Computed values

crystal & symmetry & system & theory & remark & calculated smallest direct gap [eV] \\
\hline
macedonite (TiPbO$_{3}$) & - & - & HSE06 & - & 3.557 \\
monoclinic AlIn$_{4}$SbPAs$_{5}$ & Cm & - & LDA & doubtful: the gap is so narrow that the bands may be crossed or inverted & 0.523 \\
GeTiO4 & Cmmm & on the lattice of GeSiO4 & PBEsol & - & 1.431 \\
Mg2AsI & P3m1 & - & PW91 & - & 1.506 \\
monoclinic Sn$_{5}$S$_{3}$Se$_{7}$ & Cm & (010) in-plane biaxial strain of +2.4%, no out-of-plane cell relaxation & B3LYP & - & 1.809 \\
HgZnSe2 & P63mc & - & PBE0 & - & 1.103 \\
hexagonal BiBaLi & P-62m & +2% strain applied along the [0001] axis & PBE+D3(BJ) & - & 0.530 \\
hexagonal GaScO$_{3}$ & P6$_{3}$/mmc & - & PBE & - & 2.808 \\